Calculated properties

| Crystal | Case | Theory | Remark | Result |
|---|---|---|---|---|
| non-crystalline In-Ga oxide of metal composition In:Ga = 3:1 | In atom (neighbours O at 2.10, 2.17, 2.17, 2.23 and 2.23 Å; H at 1.92 Å; nearest metal In at 3.15 Å; 1.92 Å from the defect) at an O vacancy holding one H (charge +1; as H on metal; the missing O was bonded to 3 In and 1 Ga; nearest metals In at 2.1 Å, Ga at 2.2 Å, In at 2.2 Å, In at 2.5 Å and In at 3.4 Å) | LAK ΔSCF on r2SCAN geometries | not checked against measurements; a learned potential made the glass; without the cell's charged background, about 0.2 eV higher per unit of positive charge | core-level In 3d binding-energy shift (relative to its element's mean in the defect-free film) -0.10 eV |
| amorphous In-Zn oxide (In:Zn = 5:1) | In atom (neighbours O at 2.08, 2.13, 2.17 and 2.20 Å; H at 1.86 Å; nearest metal In at 3.15 Å; 1.86 Å from the defect) at an O vacancy holding one H (charge +1; as H on metal; the missing O was bonded to 3 In; nearest metals In at 2.0 Å, In at 2.0 Å, In at 2.2 Å, Zn at 3.3 Å and In at 3.6 Å) | HSE06 ΔSCF on r2SCAN geometries | not checked against measurements; a learned potential made the glass; without the cell's charged background, about 0.2 eV higher per unit of positive charge | core-level In 3d binding-energy shift (relative to its element's mean in the defect-free film) 0.47 eV |
| amorphous In-Ga-Zn-O (In:Ga:Zn = 2:1:3) | In atom (neighbours O at 2.14, 2.18, 2.18, 2.19 and 2.25 Å; H at 1.95 Å; nearest metal Zn at 3.06 Å; 1.95 Å from the defect) at an O vacancy holding one H (charge +1; as H on metal; the missing O was bonded to 3 In and 1 Zn; nearest metals In at 2.0 Å, In at 2.1 Å, Zn at 2.5 Å, In at 2.6 Å and Zn at 3.2 Å) | HSE06 ΔSCF on r2SCAN geometries | not checked against measurements; a learned potential made the glass; without the cell's charged background, about 0.2 eV higher per unit of positive charge | core-level In 3d binding-energy shift (relative to its element's mean in the defect-free film) 0.11 eV |
| amorphous Al2O3 on bixbyite In2O3(001) | In atom (bonded to 5 O at 2.06 to 2.22 Å and 1 Cl at 2.45 Å; bonded to the added Cl; 4.0 Å into the bixbyite In2O3 from the interface) at an O vacancy with added Cl (charge +1; 2.5 Å into the bixbyite In2O3 from the interface) in a stack | PBEsol ΔSCF on HSE06 geometries | atoms' shifts narrowly missed their lab check; one small model of the interface; includes a wider rearrangement of the stack | core-level In 3d binding-energy shift (relative to the same atom without the defect) 0.45 eV; initial-state part of the In 3d shift (relative to the same atom without the defect) 0.55 eV; final-state (screening) part of the In 3d shift (relative to the same atom without the defect) -0.10 eV |